gas-phase silylation Ti(CH3)2Cp2 + SiH4 → Ti(SiH3)(CH3)2Cp + CpH | PBE0-D3(BJ)//ωB97X-D3(BJ) (remark: not checked against measurements) | enthalpy change from reactants to products at 298 K 156.8 kJ mol⁻¹
gas-phase protolysis Ti(N(CH3)2)3Cp + HI → Ti(N(CH3)2)3I + CpH | PW6B95-D3(BJ)//ωB97X-D3(BJ) (remark: the same calculation in ωB97M-V missed its lab check on transition metals' reaction enthalpies) | enthalpy change from reactants to products at 298 K -44.0 kJ mol⁻¹
gas-phase reaction SiCl(CH₃)₃ + CH₃SH → Si(CH₃)₃(SCH₃) + HCl | PBE0-D3(BJ)//ωB97X-D3(BJ) | enthalpy change from reactants to products at 298 K 46.1 kJ mol⁻¹
gas-phase reaction Hf(N(CH3)2)4 + C6H5OH → Hf(OC6H5)(N(CH3)2)3 + HN(CH3)2, second reactant: a molecular model of a phenolic hydroxyl; surface modeled: an oxidised carbon mask, or a resist | PBE0-D3(BJ)//ωB97X-D3(BJ) (remark: not checked against measurements) | enthalpy change from reactants to products at 298 K -77.1 kJ mol⁻¹
gas-phase reaction WBr₅ + CH₃SH → W(CH₃S)Br₄ + HBr | PBE0-D3(BJ)//ωB97X-D3(BJ) (remark: the same calculation in ωB97M-V missed its lab check on transition metals' reaction enthalpies; strong spin-orbit coupling is left out) | enthalpy change from reactants to products at 298 K -28.0 kJ mol⁻¹
gas-phase silylation reaction HfF₄ + Si₂Cl₆ → Hf(SiCl₃)F₃ + SiCl₃F | PW6B95-D3(BJ)//ωB97X-D3(BJ) (remark: not checked against measurements; an atom bridges the metal and another atom in the product) | enthalpy change from reactants to products at 298 K 69.8 kJ mol⁻¹
the gas-phase ligand exchange TaH2(CH3O)3 + SiH4 → TaH3(CH3O)2 + SiH3OCH3 | PBE0-D3(BJ)//ωB97X-D3(BJ) (remark: not checked against measurements) | enthalpy change from reactants to products at 298 K 62.5 kJ mol⁻¹
the gas-phase oxidative addition Mo(EtCp)2 + HCl → MoH(EtCp)2Cl | r2SCAN-D4//ωB97X-D3(BJ) (remark: the same calculation in ωB97M-V missed its lab check on transition metals' reaction enthalpies) | enthalpy change from reactants to products at 298 K -177.4 kJ mol⁻¹
gas-phase abstraction Ru(cod)(CO)3 + NH2 → Ru(cyclo[CH2CH2CHCHCH2CHCHCH])(CO)3 + NH3, cod: 1,5-cyclooctadiene | r2SCAN-D4//ωB97X-D3(BJ) (remark: the same calculation in ωB97M-V missed its lab check on transition metals' reaction enthalpies) | enthalpy change from reactants to products at 298 K -93.5 kJ mol⁻¹
gas-phase silylation Sc(Me-amd)Cp2 + SiH4 → Sc(SiH3)Cp2 + HMe-amd, HMe-amd: N,N'-dimethylacetamidine, Me-amd: N,N'-dimethylacetamidinate | PBE0-D3(BJ)//ωB97X-D3(BJ) (remark: not checked against measurements) | enthalpy change from reactants to products at 298 K 165.7 kJ mol⁻¹
gas-phase reaction Ta(NH₂)₂Br₃ + NH₃ → Ta(NH₂)₃Br₂ + HBr | CCSD(T)//ωB97X-D3(BJ) (remark: the same calculation in ωB97M-V missed its lab check on transition metals' reaction enthalpies) | enthalpy change from reactants to products at 298 K 51.1 kJ mol⁻¹
the gas-phase ligand exchange SiH2I2 + SiCl(CH3)3 → SiH2ClI + SiI(CH3)3 | ωB97M-V//ωB97X-D3(BJ) (remark: not checked against measurements) | enthalpy change from reactants to products at 298 K 2.1 kJ mol⁻¹ | ΔG_r at 1 bar and 100 °C -0.2 kJ mol⁻¹ | ΔG_r at 1 bar and 200 °C -1.0 kJ mol⁻¹ | ΔG_r at 1 bar and 300 °C -1.7 kJ mol⁻¹ | ΔG_r at 1 bar and 400 °C -2.5 kJ mol⁻¹
gas-phase reaction SnH₂Cl₂ + H₂ → SnH₃Cl + HCl | r2SCAN-D4//ωB97X-D3(BJ) | enthalpy change from reactants to products at 298 K 77.6 kJ mol⁻¹
gas-phase abstraction reaction of Cl atoms with Pt(CH₃)₂(CO)₂ to give Pt(CH₂)(CH₃)(CO)₂ and HCl | ωB97M-V//ωB97X-D3(BJ) (remark: this method missed its lab check on transition metals' reaction enthalpies) | enthalpy change from reactants to products at 298 K -22.5 kJ mol⁻¹ | ΔG_r at 1 bar and 100 °C -30.5 kJ mol⁻¹ | ΔG_r at 1 bar and 200 °C -33.2 kJ mol⁻¹ | ΔG_r at 1 bar and 300 °C -36.0 kJ mol⁻¹ | ΔG_r at 1 bar and 400 °C -38.8 kJ mol⁻¹
the gas-phase reaction MoCp2 + SiF(OH)(OSiH3)2 → MoH(OSiF(OSiH3)2)Cp2, second reactant: a molecular model of a silanol beside a fluoride; surface modeled: silica | PW6B95-D3(BJ)//ωB97X-D3(BJ) (remark: not checked against measurements) | enthalpy change from reactants to products at 298 K -137.9 kJ mol⁻¹
gas-phase reaction Mo(CO)5 + B(OH)(OSiH3)2 → MoH(OB(OSiH3)2)(CO)5, second reactant: a molecular model of boron's hydroxyl; surface modeled: silica | r2SCAN-D4//ωB97X-D3(BJ) (remark: not checked against measurements; the path may end in a higher isomer of the product) | enthalpy change from reactants to products at 298 K -3.4 kJ mol⁻¹